Compound  Case  Method  Remark  Result
unsupported (101̄0)-oriented slab of 4 cation layers from the P-3m1 hexagonal polymorph of La₂O₃  2×1 slab with H₂O adsorbed on both sides, 5 per 48 Å² on each, indexed to a 3.9 × 3.9 × 6.1 Å cell  r²SCAN+rVV10  not checked against measurements  cation-plane spacing d(1–2), numbered from the outermost plane, mean of top and bottom 3.490 angstrom; cation-plane spacing d(2–3), numbered from the outermost plane, mean of top and bottom 3.411 angstrom
4-cation-layer rutile (P42/mnm) GeO₂(110) slab in vacuum  2×1 cell, 1 × (3 O replaced by 2 N) on each face per 36 Å² cell  r²SCAN+rVV10  not checked against measurements  cation-plane spacing d(1–2), numbered from the outermost plane, mean of top and bottom 3.112 angstrom; cation-plane spacing d(2–3), numbered from the outermost plane, mean of top and bottom 3.117 angstrom
6-cation-layer free-standing (100) slab of α-PbO₂-structured TiO₂ (Pbcn)  orientation given for a 4.5 × 5.5 × 4.9 Å bulk cell, each surface carrying 1 adsorbed H₂O per 27 Å²  r²SCAN+rVV10  not checked against measurements  cation-plane spacing d(1–2), numbered from the outermost plane, mean of top and bottom 2.266 angstrom; cation-plane spacing d(2–3), numbered from the outermost plane, mean of top and bottom 2.260 angstrom; cation-plane spacing d(3–4), numbered from the outermost plane, mean of top and bottom 2.265 angstrom
free-standing HfO₂ slab (parent phase: polar orthorhombic Pca21, orientation: (111), cation layers: 10)  polar along c, added OH⁻/H⁺ ion pairs at 1 per 45 Å² cell, anion on the positive face and cation on the negative  r²SCAN+rVV10  not checked against measurements  cation-plane spacing d(1–2), numbered inwards from the face at the positive end of the polarisation 2.950 angstrom; cation-plane spacing d(2–3), numbered inwards from the face at the positive end of the polarisation 2.933 angstrom; cation-plane spacing d(3–4), numbered inwards from the face at the positive end of the polarisation 2.937 angstrom; cation-plane spacing d(4–5), numbered inwards from the face at the positive end of the polarisation 2.938 angstrom; cation-plane spacing d(5–6), numbered inwards from the face at the positive end of the polarisation 2.938 angstrom; cation-plane spacing d(6–7), numbered inwards from the face at the positive end of the polarisation 2.939 angstrom
unsupported 5-cation-layer ZrO₂ (111) slab cleaved from the cubic Fm-3m phase  after replacement of 2 O with 2 NH per 45 Å² on each of the two surfaces  r²SCAN+rVV10  not checked against measurements; the film left that phase as it relaxed, and what it became depends on the search  cation-plane spacing d(1–2), numbered from the outermost plane, mean of top and bottom 2.943 angstrom; cation-plane spacing d(2–3), numbered from the outermost plane, mean of top and bottom 2.982 angstrom